Simulation summary

compound, space group, case, functional, remark, result
RbK2Mn2F7, I4/mmm, "Fe-for-Mn substitution (Fe_Mn), sublattice concentration 1/4", HISS, not the ground state, calculated widest band gap in the vicinity of the Fermi level 4.895 eV; calculated HOMO-LUMO gap 4.895 eV; total magnetic moment per cell 19 μB; highest spin moment of any atom 4.456 μB
Fr5AuBr4, Fmmm, -, DFT-HSE06, -, calculated widest band gap in the vicinity of the Fermi level 3.016 eV; calculated HOMO-LUMO gap 3.016 eV